r²SCAN predicts that scandium replacing yttrium in B1 yttrium(III) nitride (1-in-16 replacement) has an energy of substitution of 0.07 eV.
r²SCAN predicts that Sn substituting for In in RhPdIn2 (P4/mmm) (1 in 16) has an energy of substitution of 0.45 eV.